Q: What does PET-OMat-S (machine-learned potential) give for Hf5Fe4Cu [P4/mmm]?
A: The energy of formation is -0.29 eV per atom.

Task: estimate the LDA result for Cu2InSn [Amm2].
Answer: density of states within about 0.2 eV of the Fermi level 0.305 states/eV per atom and mean Fermi velocity 11.55 10⁵ m/s

Q: What does optB88-vdW give for cubic spinel CdIn2O4 (at 4 GPa)?
A: The hole mass (harmonic mean over directions) is 2.523 m_e.

Task: estimate the HSE06 result for Cu6AlGe [P4/mmm] (on the lattice of Cu6InGe).
Answer: density of states within about 0.2 eV of the Fermi level 0.210 states/eV per atom

Task: estimate the MACE-MPA-0 (machine-learned potential) result for La2Ni4GaSi3 [P-4m2].
Answer: lowest optical phonon at the zone centre (negative if imaginary) 80.56 cm⁻¹

Q: What does PET-OMat-S (machine-learned potential) give for Hg5ZnS2Te4 [P3m1] (+1% uniaxial strain along [1-100])?
A: The volume is 32.4 Å³ per atom.

Q: What does LDA give for Ir2AgRu4 [Imm2]?
A: The density of states within about 0.2 eV of the Fermi level is 0.993 states/eV per atom.

Q: What does PBEsol give for Ti7MnB8 [Cm]?
A: The mean distance from the Ti site to its 7 nearest neighbours is 2.341 Å.

Task: estimate the HSE06 result for Pb3STeSe [C2/m] (-2.4% biaxial strain in the (100) plane).
Answer: volume 29.4 Å³ per atom

Q: What does r2SCAN-L give for Ti2ZrSe2Te4 [P3m1]?
A: The density of states within about 0.2 eV of the Fermi level is 0.539 states/eV per atom.

Q: What does HSE06 give for InGeSb [R3m]?
A: The lowest optical phonon at the zone centre (negative if imaginary) is 42.15 cm⁻¹.

Q: What does PBEsol give for Co2Ni2Cu3 [Imm2] (at 16 GPa)?
A: The net moment is 0.57 μB per atom.

Q: What does PBEsol give for Fe2CoPd3 [P2/m]?
A: The volume is 13.0 Å³ per atom.

Task: estimate the r2SCAN result for Lu4Sc2RhO12 [P1].
Answer: mean electron mass 1.21 electron masses

Q: What does MS-B86bl give for ZrMnPt2 [Pmmm] (remark: not the ground state)?
A: The volume is 15.7 Å³ per atom.

Task: estimate the PBEsol result for Ti2SiGeO8 [Pmma] (on the lattice of Sn2SiGeO8).
Answer: hole mass (harmonic mean over directions) 1.710 m_e